## amorphous 10:1:1 indium-gallium-zinc oxide, In atom (bonded to 5 O at 2.09 to 2.24 Å), quenched, defect-free, sample ID 6
DFT-r2SCAN results
remark: such values missed their lab check, which had only other elements; a learned potential made the glass
indium-115 quadrupolar coupling C_Q: 339 MHz
asymmetry parameter of the nuclear quadrupole interaction: 0.47

## O vacancy near the interface of a-SiO2 on ML MoS2, d = 5.5 Å from interface 2 into a-SiO2, local coordination 2 × Si
HISS results
remark: one site in one model; shallow levels aren't counted
charge state of lowest formation energy for EF from Ev to Ec of monolayer MoS2: 0.00 e

## gas-phase dissociation Al(OH)(Me-amd)2 → Al(Me-amd)2 + OH, Me-amd: N,N'-dimethylacetamidinato
B2GP-PLYP-D3(BJ)//ωB97X-D3(BJ) results
remark: not checked against measurements
bond dissociation energy at 0 K: 5.67 eV

## amorphous gallium zinc oxide with an atomic Ga:Zn ratio of 1:1, O atom (bonded to 2 Ga and 1 Zn; 2.04 Å from the defect) at an O vacancy (charge +2; the missing O was bonded to 2 Ga and 1 Zn; nearest metals Ga at 2.0 Å, Ga at 2.1 Å, Zn at 2.1 Å, Ga at 2.2 Å and Ga at 3.2 Å)
HSE06 on r2SCAN geometries results
remark: such values missed their lab check; a learned potential made the glass; includes a lasting rearrangement of the glass
C_Q(¹⁷O): 6.04 MHz